Ni6Sc2B (No. 225) was studied in HSE06 hybrid DFT, where its theoretical E_gap equals 0.00 eV.

Within WC, Be2Si2NAs3 (No. 5) is found to have a theoretical E_gap of 0.69 eV.

Within r2SCAN meta-GGA, a (010)-oriented slab of Zn2ZrSc (around 14 Å thick, {110} surface in the parent cubic setting, substitutional Y on the outermost Sc sites) is found to have a theoretical E_gap of 0.00 eV.

A two-dimensional crystal of InSb2Se (No. 160) (layer count 1) was studied in HSE06+D3(BJ), where its theoretical E_gap equals 0.00 eV.